Simulation summary

- monoclinic Sr2InOsO6 in P2_1/c: r2SCAN magnetization M 0.00 μB per atom
- LiCaRhCl6 in P-31c: r2SCAN D_calc 2.98 g/cm^3, E_compound − E_competing phases 41 meV per atom, E_coh 3.60 eV/atom
- trigonal RbLaEuF6 in P3: r2SCAN formation enthalpy -4.03 eV/atom
- FeOCl-type TiNBr: rev-vdW-DF2 D_calc 4.28 g/cm^3, E_compound − E_competing phases -28 meV per atom